DFT results

PBEsol run on tetragonal TbOCl (terbium oxychloride) [P4/nmm, #129], (100) surface plane, 3.9 Å film finished: largest spin moment on one atom = 5.762 μB
PBEsol run on trigonal CsMnInCl6(11-20) slab [P312, #149], 6.5 Å film finished: largest spin moment on one atom = 4.232 μB